DFT results

Crystal & Symmetry & Case & Method & Remark & Result \\
\hline
Cs2CdPbO4 & P2/m & - & r²SCAN & - & Debye temperature from elastic constants 274.9 K \\
PbCdOCl$_{2}$ & #14 & (010) face, 12.0 Å film & HSE06 & - & computed bandgap energy 4.56 eV \\
Sc4GeSe3 & I4/mmm & neutral N interstitial, 32-atom cell & HSE06 & - & near-Fermi-level density of states (DOS, window half-width ≈ 0.4 eV) 0.289 states/eV per atom \\
AgCu9 & Cmmm & (100) surface, 7.3 Å film & MS-B86bl & doubtful: it includes the strain energy of another functional's geometry & surface energy per unit area 1.47 J/m^2 \\